Q: What does PET-OMat-S (machine-learned potential) give for rhombohedral ordered AlP₀.₅As₀.₅ [No. 160] (+2.4% biaxial strain parallel to (0001))?
A: The volume is 23 A^3/atom.

Task: estimate the GGA-PBE result for trigonal Hf₄Al₂CO [No. 164].
Answer: volume 16 A^3/atom